Calculations on silicon incorporated on the carbon sublattice in hexagonal Ta₃CN₂ in P6̄m2, #187 (1 out of 8) with BLYP yield a density of states within about 0.4 eV of the Fermi energy of 0.422 states/eV per atom.